Simulation summary

ZnInGaO4 (space group R3m), Sn on Zn's site, ordered model, charge +2, no free-carrier scattering, 1e20 defects/cm³ by PBEsol (partly with r2SCAN force constants) + T-matrix and Boltzmann transport (remark: the same calculation in r2SCAN missed its lab check on dopants that give free carriers; the defect's scattering is probably a little low; the real, disordered material conducts heat much less well) -> mean phonon-defect scattering rate (0.5 THz) 0.013 ns⁻¹, mean phonon-defect scattering rate (1 THz) 0.25 ns⁻¹